Computed values

rhombohedral BaNi2Cd intermetallic [R-3m]; MACE-MPA-0 (machine-learned potential); volume: 23.7 A^3/atom